- Ge2 Si2 Ti1 Zr1 (No. 5): PBEsol V/N 16 Å^3/atom